DFT results

r2SCAN gives cobalt substituted for aluminum at the (112)[1-10] symmetrical tilt grain boundary in theta-CuAl2 (replacing Al at the most compressed boundary site, coverage of one solute atom per 0.83 nm²) (remark: not checked against measurements; a lower, rearranged form isn't counted) an energy change on moving the solute from a substitutional site in bulk CuAl2 to the segregation site of -0.90 eV.